Simulation summary

TiN(100) (clean surface), reaction MoO2(acac)2 → C10H13MoO6* + H* (by C-H scission, with the H going to the surface's N; MoO2(acac)2 = bis(acetylacetonato)dioxomolybdenum), 1.78 nm² cell | RPBE//r²SCAN+rVV10 (remark: not checked against measurements) | energy of the adsorbed products relative to the separated reactants -0.72 eV
bare ruthenium(0001), reaction RuO4 → RuO3* + O* at a full inhibitor layer of benzenethiol (bound by PhSH → C6H5S* + ½ H2; 1.9 per nm²), 1.57 nm² cell | optB88-vdW//r²SCAN+rVV10 (remark: not checked against measurements; its electronic state is in doubt; the inhibitors move aside, over an unknown barrier) | energy of the adsorbed products relative to the separated reactants -4.15 eV
amorphous HfO2 with 6.7 OH per nm², HfCl4 adsorbed on a full inhibitor layer of octylphosphonic acid (bound by OctPO3H2 + OH* → PC8H17O3* + H* + H2O; 5.0 per nm²), less one molecule per cell,, 1.19 nm² cell | rev-vdW-DF2//r²SCAN+rVV10 (remark: not checked against measurements; includes a rearrangement of the surface; one patch of a glass that a learned potential made; the reference layer relaxed to a lower form) | molecular adsorption energy (negative if bound) -1.17 eV
amorphous SiO2 with 4.1 OH per nm², reaction O-[C3H9Si]* + Ir(MeCp)(chd) → O-Ir(chd)* + [C3H9Si]MeCp (Ir(MeCp)(chd) = (1,3-cyclohexadiene)(methylcyclopentadienyl)iridium) at a full inhibitor layer of (dimethylamino)trimethylsilane (bound by SiMe3(NMe2) + H* → SiC3H9* + C2H7N; 2.8 per nm²), less one molecule per cell,, 1.45 nm² cell, gas at 10 Pa | transition-state theory on optB88-vdW//r²SCAN+rVV10 (remark: not checked against measurements; from a constrained structure, not a true saddle; one patch of a glass that a learned potential made; the slab has a lower form; with estimated vibrations) | log10(k/s⁻¹) from the adsorbed state at 250 °C -19.6
bare tungsten(110), reaction ZrCp(NMe2)3 → Zr(C5H5)(NMe2)2* + NMe2* (ZrCp(NMe2)3 = (cyclopentadienyl)tris(dimethylamido)zirconium) at a full inhibitor layer of butanethiol (bound by BuSH → C4H9S* + ½ H2; 6.1 per nm²), 1.48 nm² cell, gas at 10 Pa | transition-state theory on rev-vdW-DF2//r²SCAN+rVV10 (remark: not checked against measurements; a surface atom is drawn up, over an unknown barrier; from a constrained structure, not a true saddle; the final products' energy is unknown; with estimated vibrations) | log₁₀ of the net reaction rate per surface site (s⁻¹) at 150 °C, side reactions ignored -121.4 | log₁₀ of the net reaction rate per surface site (s⁻¹) at 250 °C, side reactions ignored -99.4 | log₁₀ of the net reaction rate per surface site (s⁻¹) at 350 °C, side reactions ignored -84.5
bare copper(111), tricarbonyl(trimethylenemethane)ruthenium adsorbed on a full inhibitor layer of hexafluoroacetylacetone (enol) (bound by Hhfac → C5HO2F6* + ½ H2; 2.7 per nm²), less one molecule per cell,, 1.48 nm² cell | transition-state theory on optB88-vdW//r²SCAN+rVV10 (remark: not checked against measurements; the inhibitors move aside, over an unknown barrier; with estimated vibrations) | common logarithm of k_des in s⁻¹ for the molecularly adsorbed species leaving intact at 150 °C 9.5 | common logarithm of k_des in s⁻¹ for the molecularly adsorbed species leaving intact at 250 °C 11.1 | common logarithm of k_des in s⁻¹ for the molecularly adsorbed species leaving intact at 350 °C 12.2